Simulation summary

Crystal  Theory  Remark  Distance to the nearest Ti atom (at its lowest site) [Å]  Height above the clean surface's outermost atom (at its lowest site) [Å]  Magnitude of its Hirshfeld spin moment (at its lowest site) [μB]
single W atom adsorbed on Ti(0001) at a biaxial strain of −1.5%  DFT-PBEsol  the program warned about an electronic state; functionals disagree on its spin  2.40  1.55  0.02